{"formula": "Li8BaCd", "sg": "C2/m", "xc": "r2SCAN+rVV10", "density [g/cm³]": 2.05, "energy above competing phases [meV/atom]": 39, "cohesive energy [eV/atom]": 1.68, "states at Fermi level [per eV per atom]": 0.45}